First-principles data

According to HSE06@PBE, a sheet of Hf2SnS6 (C2/m) (2 layers) has a computed band gap of 1.9 eV.

At the PW91 level, the hexagonal NbMoN$_{2}$(11-20) surface (P-6m2) (slab thickness = 5.9 Å) shows a N(E) within ~0.2 eV of E$_{F}$ of 0.445 states/eV per atom.

According to PBE, the trigonal PdNiSeTe(11-20) surface (P3m1) (slab thickness = 4.0 Å) has a mean nearest-neighbour (NN) spacing of 2.434 Å, a slab thickness between the outermost nuclei of 2.772 Å and a minimum atomic pair distance r$_{min}$ of 2.332 Å.

At the PBEsol level, Ca2MgPdZn (Imm2) shows a lattice parameter a of 4.354 Å, a b-axis lattice constant of 8.883 Å, a cell parameter along the c axis of 6.012 Å, a D$_{calc}$ of 3.946 g/cm^3, a mean nearest-neighbour (NN) spacing of 2.817 Å and a minimum atomic pair distance r$_{min}$ of 2.577 Å.